Calculations on Ru substituting for Si in Fe3Si (space group Fm-3m) (1 in 8) with r2SCAN+rVV10 yield a substitution energy of 1.44 eV.

With HSE06, we obtain for antimony at the tellurium position (site 2 of 5) in Pb2 Se5 Sn8 Te5 (space group P1, No. 1) (1 out of 10) a substitution energy of 0.78 eV.

With HSE06, we obtain for barium at the rubidium position (site 2 of 2) in Br5 Cs1 Rb4 (space group Immm, No. 71) (1 out of 12) (remark: doubtful: it includes the strain energy of another functional's geometry) a substitution energy of 0.71 eV.

With AM05, we obtain for calcium at the sodium position in Cr1 Li2 Na1 O4 (space group I-42m, No. 121) (1 out of 4) (remark: doubtful: it includes the strain energy of another functional's geometry) a substitution energy of -2.17 eV.

With HSE06, we obtain for bismuth at the tin position (6-fold site) in P2 Sb1 Sn4 (space group R-3m, No. 166) (1 out of 16) (remark: doubtful: it includes the strain energy of another functional's geometry) a substitution energy of 0.11 eV.

With HSE06, we obtain for germanium at the carbon position in C1 Cs1 F1 O3 Pb1 (space group P-6m2, No. 187) (1 out of 6) (remark: doubtful: the cell's symmetry or starting geometry may have kept it from a lower structure) a substitution energy of 2.04 eV.

Calculations on iron at the cobalt position in Co2 Hf1 Si2 (space group I4/mmm, No. 139) (1 out of 10) with r2SCAN+rVV10 yield a substitution energy of 0.54 eV.

Calculations on chlorine at the selenium position (site 2 of 3) in Ga1 La3 Mn1 Se7 (space group P6₃, No. 173) (1 out of 28) with PET-OMat-S (machine-learned potential) (remark: not the ground state) yield a substitution energy of -0.81 eV.